DFT results

According to rev-vdW-DF2, TlCdClF2 (P4mm) has a formation energy of -1.78 eV per atom.
According to r²SCAN, V4Cr2C3H3 (C2/m, #12) has a formation energy of -0.32 eV per atom.